Simulation summary

FeSi-type ZrSb, (100) face; PET-MAD, on a structure that it relaxed and DFT didn't; hydrogen adatom adsorption energy Ead predicted by an ML potential on its own relaxed structure: -0.69 eV
RbAu₄Sn₅ (space group #82), (100) face; r²SCAN; E_surf: 0.40 J/m2
Ca–O center in Al₈Ga₂₈N₃₆; VASP (PBE+U); defect level (VBM = 0): 0.3871 eV; common logarithm of the hole capture coefficient Ch: -6.82 cm³/s; DLTS peak position: 188 K; Eem: 2.82 eV
Si: silicon with 1 N and 1 H added, and 3 Si removed, in charge state −2, structure 6fdee1; our DFT code (PBEsol); energy relative to the starting structure: -1.58 eV